Calculated properties

(101)-oriented alpha-cristobalite SiO2 with 4.9 Q3 Si-OH surface sites per nm², band of the antisymmetric C-H stretch of CH3 bonded to Si (6 modes per cell) at the reacting site before the step O-SiMe3* + InMe3 → O-InMe2* + SiMe4 (earlier: SiMe3(NMe2) binds at O-H and loses NMe2 as HNMe2), 1.6 nm² per periodic cell by r2SCAN+rVV10 (remark: such values missed their lab check in r2SCAN+rVV10) => harmonic wavenumber (intensity-weighted mean) 3094 cm-1, anharmonic wavenumber (Morse estimate) 2968 cm-1, harmonic wavenumber with D in place of H 2288 cm-1